{"formula": "YMoB4", "sg": "Pbam", "experiment": "band gap 0.28 eV (resistivity vs temperature)", "xc": "r²SCAN", "computed bandgap energy [eV]": 0.32}
{"formula": "KNaTe", "sg": "Pnma", "xc": "GGA-PBE", "computed bandgap energy [eV]": 1.96}
{"formula": "PtGa2I8", "sg": "C2/m, no. 12", "xc": "HSE", "computed bandgap energy [eV]": 2.52}
{"formula": "Lu2Hf4O11", "sg": "Cm, no. 8", "xc": "DD-r2SCANH with spin-orbit coupling", "computed bandgap energy [eV]": 6.88}